When monoclinic MnFeCoPd8 (Cm, #8) is calculated with MACE-MPA-0 (machine-learned potential), the modulus of rigidity (Hill average) is 59.62 GPa, the Hill Young's modulus EH is 158.8 GPa, the highest zone-center phonon frequency of the computed cell is 206.6 cm⁻¹, the energy relative to the composition-weighted average of Fe2CoPd8 and Mn2CoPd8 in their C2/m forms is 2.477 meV atom⁻¹, the νH is 0.332 and the polycrystalline longitudinal elastic wave velocity vl is 4.761 km s⁻¹.

We ran DFT (r2SCAN) on a neutral C-on-N antisite defect (C_N) (site 1 of 2) in monoclinic Zr4Nb2C3N3 (C2/m, #12) (simulation box of 36 atoms) and found that its mean outward NN displacement Δr around the defect is -0.026 angstrom and its largest atomic shift in the host crystal is 0.082 angstrom.